Calculated properties

the Sc7 Y3 (010) surface (space group C2/m, no. 12) (7.0 Å thick film) was studied in PET-MAD-S 1.6 (machine-learned potential), where its specific surface energy equals 1.2 J m⁻².
Within r²SCAN+SOC, the (100) surface of RhAgTe4 (space group P2/m) (20.5 Å film) (remark: doubtful: it includes the strain energy of another functional's geometry) is found to have a specific surface energy of 0.3 J m⁻².